Simulation summary

PBEsol with the coupling to phonons run on orthorhombic titanium molybdenum carbide Ti2MoC3 (space group Pnma) finished: electronic heat capacity coefficient γ_el = 9.38 mJ/(mol K²)
PBEsol with the coupling to phonons run on hexagonal intermetallic Ti2Mn3Al (space group P6_3/mmc) finished: electronic heat capacity coefficient γ_el = 14.70 mJ/(mol K²)
PBEsol with the coupling to phonons run on YFeSi (space group P4/nmm) finished: electronic heat capacity coefficient γ_el = 10.01 mJ/(mol K²)